Computed values

compound & space group & system & theory & result \\
\hline
GaAlP$_2$ & R3m & - & PBEsol & lowest optical phonon frequency at Γ (imaginary shown as negative) 70.89 cm⁻¹; relative permittivity ε$_r$ (electronic contribution, averaged over directions) 9.436; zero-frequency electronic refractive index (directional average) 3.072 \\
ScNbO$_4$ & Cmmm & - & PBE & lowest optical phonon frequency at Γ (imaginary shown as negative) -132.6 cm⁻¹ \\
WC-type NbN & - & +0.5% [0001] uniaxial strain & MACE-MPA-0 (machine-learned potential) & lowest optical phonon frequency at Γ (imaginary shown as negative) 520.5 cm⁻¹ \\
CoPt$_2$Ni & Cmmm & - & PET-OMat-S (machine-learned potential) & lowest optical phonon frequency at Γ (imaginary shown as negative) 43.00 cm⁻¹ \\